First-principles data

We ran harmonic transition-state theory on optB88-vdW//rev-vdW-DF2 on the surface step H2* + Br* → HBr* + H* over Al-terminated Al3Ta(110) (remark: the same calculation in rev-vdW-DF2 missed its lab check on barriers) and found that its log10 of the forward rate constant in site⁻¹ s⁻¹ at 200 °C and unit coverages is -6.4, its log10 of the forward rate constant in site⁻¹ s⁻¹ at 300 °C and unit coverages is -3.5, its log10 of the forward rate constant in site⁻¹ s⁻¹ at 400 °C and unit coverages is -1.5 and its log10 of the backward rate constant in site⁻¹ s⁻¹ at 300 °C and unit coverages is 12.3.
When the fragmentation of surface-bound Mo(NH)(OH)Cl2 into surface-bound Mo(NH)Cl2 and OH on the (001) face of beta-Mo2N terminated by molybdenum and nitrogen is calculated with harmonic transition-state theory on RPBE//rev-vdW-DF2 (remark: the program warned about an electronic state), the log10(kf/s⁻¹) at 200 °C is 1.6, the log10(kf/s⁻¹) at 300 °C is 3.7, the log10(kf/s⁻¹) at 400 °C is 5.1 and the log10 of the backward rate constant in site⁻¹ s⁻¹ at 300 °C and unit coverages is 9.6.
We ran harmonic transition-state theory on RPBE//rev-vdW-DF2 on the reaction of adsorbed acac with adsorbed O to give adsorbed CH3C(O)CHC(CH2)O and OH on Mo(111) (acac: acetylacetonate) and found that its log10 of the forward rate constant in site⁻¹ s⁻¹ at 200 °C and unit coverages is 4.9, its log10 of the forward rate constant in site⁻¹ s⁻¹ at 300 °C and unit coverages is 6.2, its log10 of the forward rate constant in site⁻¹ s⁻¹ at 400 °C and unit coverages is 7.1 and its log10 of the backward rate constant in site⁻¹ s⁻¹ at 300 °C and unit coverages is 7.1.
We ran harmonic transition-state theory on optB88-vdW//rev-vdW-DF2 on the decomposition of surface-bound CCH2OH to surface-bound CCHOH and hydrogen adatom on Ru(0001) (remark: the same calculation in rev-vdW-DF2 missed its lab check on barriers) and found that its log10(kf/s⁻¹) at 200 °C is 11.9, its log10(kf/s⁻¹) at 300 °C is 12.1, its log10(kf/s⁻¹) at 400 °C is 12.3 and its log10 of the backward rate constant in site⁻¹ s⁻¹ at 300 °C and unit coverages is 7.6.
We ran harmonic transition-state theory on r2SCAN+rVV10//rev-vdW-DF2 on the reaction TaH2(Cp)* → TaH2* + (Cp)* on Si-terminated TaSi2(10-12) (remark: the same calculation in rev-vdW-DF2 missed its lab check on barriers; the surface itself rearranges; the path may rise further; the barrier may be far too high, as the path may not begin at the reactant's lowest pose; only an estimate, as no saddle converged) and found that its log10(kf/s⁻¹) at 200 °C is -16.0, its log10(kf/s⁻¹) at 300 °C is -10.8, its log10(kf/s⁻¹) at 400 °C is -7.2 and its log10 of the backward rate constant in site⁻¹ s⁻¹ at 300 °C and unit coverages is 6.6.
When SiHOC(CH3)(CHC(CH3)(O))* → SiOC(CH3)(CHC(CH3)(O))* + H* on Si-terminated NiSi2(111) is calculated with harmonic transition-state theory on RPBE//rev-vdW-DF2, the log10(kf/s⁻¹) at 200 °C is 6.6, the log10(kf/s⁻¹) at 300 °C is 7.8, the log10(kf/s⁻¹) at 400 °C is 8.7 and the log10 of the backward rate constant in site⁻¹ s⁻¹ at 300 °C and unit coverages is 8.8.
When CH3N(CH2)CH2O* + O* → CH3N(CH2)CHO* + OH* on Cu(111) is calculated with harmonic transition-state theory on RPBE//rev-vdW-DF2, the log10 of the forward rate constant in site⁻¹ s⁻¹ at 200 °C and unit coverages is 10.4, the log10 of the forward rate constant in site⁻¹ s⁻¹ at 300 °C and unit coverages is 10.9, the log10 of the forward rate constant in site⁻¹ s⁻¹ at 400 °C and unit coverages is 11.3 and the log10 of the backward rate constant in site⁻¹ s⁻¹ at 300 °C and unit coverages is 1.4.
We ran harmonic transition-state theory on r2SCAN+rVV10//rev-vdW-DF2 on the reaction Ti(N(CH3)2)* + H* → Ti* + HN(CH3)2* on Al-terminated γ-TiAl(110) (remark: the same calculation in rev-vdW-DF2 missed its lab check on barriers; the energy of spin polarization is rev-vdW-DF2's; the saddle is only one stage's, and another may be higher; DFT didn't follow the whole path; the slab's lower magnetic state isn't used) and found that its log10 of the forward rate constant in site⁻¹ s⁻¹ at 200 °C and unit coverages is -4.1, its log10 of the forward rate constant in site⁻¹ s⁻¹ at 300 °C and unit coverages is -1.1, its log10 of the forward rate constant in site⁻¹ s⁻¹ at 400 °C and unit coverages is 1.1 and its log10 of the backward rate constant in site⁻¹ s⁻¹ at 300 °C and unit coverages is 9.3.
When the surface reaction CCCCC_ads → CCC_ads + C2_ads at the Al-terminated (001) surface of θ-CuAl2 is calculated with harmonic transition-state theory on r2SCAN+rVV10//rev-vdW-DF2 (remark: the same calculation in rev-vdW-DF2 missed its lab check on barriers; the surface itself rearranges), the log10(kf/s⁻¹) at 200 °C is -4.1, the log10(kf/s⁻¹) at 300 °C is -1.2, the log10(kf/s⁻¹) at 400 °C is 0.8 and the log10 of the backward rate constant in site⁻¹ s⁻¹ at 300 °C and unit coverages is 4.7.
We ran harmonic transition-state theory on RPBE//rev-vdW-DF2 on the dissociation of adsorbed cyclo[C(CH3)(SiH)CHCHCHCH] into adsorbed MeCp and SiH on the Si-terminated (011) surface of PtSi (lattice parameters b < a < c) and found that its log10(kf/s⁻¹) at 200 °C is 8.9, its log10(kf/s⁻¹) at 300 °C is 9.8, its log10(kf/s⁻¹) at 400 °C is 10.3 and its log10 of the backward rate constant in site⁻¹ s⁻¹ at 300 °C and unit coverages is 8.2.
When CHOH* → CH* + OH* on Al/Rh-terminated RhAl(110) is calculated with harmonic transition-state theory on r2SCAN+rVV10//rev-vdW-DF2 (remark: the same calculation in rev-vdW-DF2 missed its lab check on barriers), the log10(kf/s⁻¹) at 200 °C is 9.6, the log10(kf/s⁻¹) at 300 °C is 10.1, the log10(kf/s⁻¹) at 400 °C is 10.5 and the log10 of the backward rate constant in site⁻¹ s⁻¹ at 300 °C and unit coverages is 3.8.
When H loss from Si3H8* to give SiH3SiH2SiH2* and H* on the Si-terminated (111) facet of CoSi2 already carrying 16.1 Si adatoms per nm² (1.12 nm² of surface per periodic cell) is calculated with harmonic transition-state theory on optB88-vdW//rev-vdW-DF2 (remark: the same calculation in rev-vdW-DF2 missed its lab check on clean surfaces' barriers), the log10(kf/s⁻¹) at 200 °C is 6.1, the log10(kf/s⁻¹) at 300 °C is 7.2, the log10(kf/s⁻¹) at 400 °C is 7.9, the log10 of the backward rate constant in site⁻¹ s⁻¹ at 300 °C and unit coverages is -0.1 and the log10 of the reaction probability per gas-surface collision at 300 °C is -4.4.
When the reaction EtCpH* → (EtCp)* + H* on Al-terminated RuAl(100) (EtCpH: 1-ethylcyclopentadiene) is calculated with harmonic transition-state theory on r2SCAN+rVV10//rev-vdW-DF2 (remark: the same calculation in rev-vdW-DF2 missed its lab check on barriers), the log10(kf/s⁻¹) at 200 °C is 7.3, the log10(kf/s⁻¹) at 300 °C is 8.4, the log10(kf/s⁻¹) at 400 °C is 9.2, the log10 of the backward rate constant in site⁻¹ s⁻¹ at 300 °C and unit coverages is 6.2 and the log10 of the reaction probability per gas-surface collision at 300 °C is 0.0.
When the decomposition of adsorbed Si2Cl6 to adsorbed SiCl2SiCl3 and adsorbed Cl on the silicon-terminated (10-11) face of hexagonal MoSi2 is calculated with harmonic transition-state theory on r2SCAN+rVV10//rev-vdW-DF2 (remark: the same calculation in rev-vdW-DF2 missed its lab check on barriers), the log10(kf/s⁻¹) at 200 °C is 4.4, the log10(kf/s⁻¹) at 300 °C is 5.8, the log10(kf/s⁻¹) at 400 °C is 6.7, the log10 of the backward rate constant in site⁻¹ s⁻¹ at 300 °C and unit coverages is -2.3 and the log10 of the reaction probability per gas-surface collision at 300 °C is -6.7.
When the fragmentation of a C6 chain adsorbed on Ir(211) into surface-bound CCCC and C2 (chain-C6: a chain of bare carbon atoms) is calculated with harmonic transition-state theory on optB88-vdW//rev-vdW-DF2 (remark: the same calculation in rev-vdW-DF2 missed its lab check on barriers), the log10(kf/s⁻¹) at 200 °C is 3.3, the log10(kf/s⁻¹) at 300 °C is 5.2, the log10(kf/s⁻¹) at 400 °C is 6.5 and the log10 of the backward rate constant in site⁻¹ s⁻¹ at 300 °C and unit coverages is -2.6.
We ran harmonic transition-state theory on rev-vdW-DF2 on CH3CH2C* ⟶ CH3CHC* + H* at the Ni-terminated (100) facet of δ-phase Ni2Si (lattice constants b < a < c) (remark: this method missed its lab check on barriers) and found that its log10(kf/s⁻¹) at 200 °C is 10.2, its log10(kf/s⁻¹) at 300 °C is 10.7, its log10(kf/s⁻¹) at 400 °C is 11.1 and its log10 of the backward rate constant in site⁻¹ s⁻¹ at 300 °C and unit coverages is 9.0.